a mean-field microkinetic model on optB88-vdW//rev-vdW-DF2 (worse than guessing on published processes) gives thermal atomic layer deposition of Ru on Ru(0001) using CpRu(CO)2Et and (CH₃)₃CNH₂ (doses: 10 Pa for 2 s then 100 Pa for 10 s, with 5 s purges) (remark: this model missed its lab check; the model has no sink for the precursor's carbon, so any that stays limits growth; no growth of Ru, with solid C favoured; that may be false, as this functional puts deposition too far uphill) a net Ru atom uptake per ALD cycle at 100 °C of 0.00 atoms/nm², a net Ru atom uptake per ALD cycle at 200 °C of 0.00 atoms/nm², a net Ru atom uptake per ALD cycle at 300 °C of 0.00 atoms/nm² and a net Ru atom uptake per ALD cycle at 400 °C of 0.00 atoms/nm².